Computed values

With HISS, we obtain for the (101̄0) facet of hexagonal Cu₃Sn₂Bi in P6₃/mmc (10.9 Å film) a work function of 4.5 eV.